DFT results

Crystal  Space group  System  Method  Computed VBM–CBM gap [eV]  expt.
GaSeI  C2/m  -  r2SCAN+D3(BJ)  1.35  -
HfNb2Pt  No. 131  at the lattice parameters of TiNb2Pt  HSE  0.00  -
AgSeTeY  No. 35  -  GGA-PBEsol  0.71  -
Ag2HgSSe3Si  No. 8  -  HSE  1.01  -
3R-MoTe2  R3m  -  rev-vdW-DF2  0.69  MoTe2 (2H, P63/mmc): band gap = 1.0 eV (indirect, bulk)
HgS3TeZn3  No. 8  -  DSH  1.57  -
Hg2Rh3Sb  No. 164  -  HSE12s+SOC  0.00  -
rock-salt CsF  Fm-3m  -  HSE06@PBE  7.39  band gap = 9.8 eV (single crystal, direct)